DFT results

Calculations on the etch step (*O)SiF(CH3)2 + HF(g) + NH3(g) → *OH + NH3(g) + SiF2(CH3)2(g) (HF breaking the last Si-O back bond, with NH3 as the proton's relay) on (101)-oriented α-cristobalite SiO2 with 4.9 single surface silanol groups per square nanometer (A_cell = 1.63 nm²) with rev-vdW-DF2//r2SCAN+rVV10 (remark: not checked against measurements; a proton is already shared or passed in the adsorbed state) yield a ΔE_ads of the co-adsorbed reactant pair (negative if favorable) of -1.79 eV.
Calculations on an O atom (bonded to 2 In and 1 Ga at 1.91 to 2.12 Å) in amorphous In-Ga oxide (In:Ga = 2:1) (defect-free, quenched sample 5) with r²SCAN (remark: such values missed their lab check; a learned potential made the glass) yield a ¹⁷O quadrupolar coupling constant C_Q of 3.02 MHz and an asymmetry η_Q of the quadrupole coupling tensor of 0.72.
With HSE06-D3(BJ)//r2SCAN+rVV10 with a ωB97M-V cluster correction, we obtain for the etch step (*Ge)(*Si)(*SiH)GeH + H2O(g) → (*Si)(*SiH)GeH(OH) + *GeH (H2O breaking the Ge-Ge back bond) on (100) surface of Si0.5Ge0.5 in the 2×1 reconstruction with one H at each end of every dimer (bond cleavage at the Ge initially bound to H (1.54 Å), Si (2.40 Å), Si (2.46 Å) and Ge (2.44 Å), the broken bond being 2.44 Å long, 1.22 nm² cell) (remark: not checked against measurements; one random arrangement of the alloy) an adsorption energy ΔE_ads of the unreacted species (more negative = more strongly bound) of -0.25 eV and an energy change on forming the product from the separated reactants of 0.86 eV.
With RPBE on r2SCAN geometries, we obtain for Zn on Ni's site in Ni2Al3 [P-3m1] (remark: not checked against measurements) a defect formation energy of dissolved Zn, chemical potentials fixed by bulk Zn and bulk Ni of 1.40 eV.
With r2SCAN+rVV10, we obtain for Y2Si2O7 glass (across 5 models of 110 atoms each) (remark: a learned potential made the glass) a density of 4.00 g/cm³.
With r²SCAN, we obtain for o-ZrO2 (Pca2₁, polar) with 3.12% of O sites vacant and uncompensated ((001) film, +2% biaxial strain, Zr32O62 supercell, uniform polarization reversal via the tetragonal phase) (remark: not checked against measurements; an electronic state is unsure; the tetragonal structure is distorted) a ΔE(reversed − initial), same dopant site occupancy of 0.1 meV per formula unit and a switched charge density along c divided by two (P_s) of 45.6 μC cm⁻².
With r2SCAN+rVV10, we obtain for the etch step CCl4(g) → CCl3 (on 2 Ga) + Cl (on 1 Ga), where the CCl3 is held only through its Cl, with no bond from its C to the surface (CCl4 breaking its C-Cl bond) on bare (10-10)-oriented GaN substrate (A_cell = 0.99 nm²) (remark: a structure isn't fully relaxed; charges from the smooth valence density) a sum of the Bader charges of the atoms from the gas phase at the TS of -0.17 e.
With r2SCAN on HSE06 geometries, we obtain for the Al–Al complex (Al_Y–Al_Y) in cubic Y2O3 [Ia-3, no. 206] (charge +1, spin 1/2, on the Y site with 6 O at a mean 2.28 Å and the Y site with 6 O at a mean 2.28 Å, about C1 symmetry, nucleus: Y with 6 O at 2.22 to 2.38 Å, 4.68 Å from the atom with the most spin) (remark: a lower, rearranged state exists) a site spin magnetisation (Voronoi-cell integration) of 0.004 electrons.
Calculations on the aqueous reaction H4F2N2Si2 (SMILES F[Si]1(F)N[SiH2]N1) + H3PO4 → SiF2(NHSiH2NH2)(OP(O)(OH)2) (undissociated molecules at 1 mol/L in pure water, no explicit solvent) with ωB97M-V/SMD//B3LYP-D4 (remark: checked against only a few measurements) yield a Gibbs free energy of reaction at 25 °C of -112.6 kJ mol⁻¹ and a ΔE_rxn (electronic) of -175.3 kJ mol⁻¹.
With RPBE on r2SCAN geometries, we obtain for Zn at an Ta site in a-Cu50Ta50 (mean value over the sites sampled) (remark: the same calculation in r2SCAN missed its lab check; a learned potential made the glass; only 2 sites gave a value; sites were chosen for an easy hop of the host's atom) a relative activation energy for vacancy hopping vs Ta (barrier difference less binding) of -0.24 eV.
Calculations on a Ga atom (bonded to 5 O at 1.87 to 2.10 Å) in a-InGaO (In:Ga = 1:2) (non-defective cell, melt-quench realization 7) with HSE06 on r2SCAN geometries (remark: such values missed their lab check; a learned potential made the glass) yield a gallium-71 quadrupolar coupling C_Q of -21.7 MHz.
With DD-RSH-CAM, we obtain for a W-on-Si substitution in sinoite (Si2ON2) (remark: a further charge may be stable; the carriers may be the host's own; a charge may not be stable) a minimum stable charge q_min of -4 e.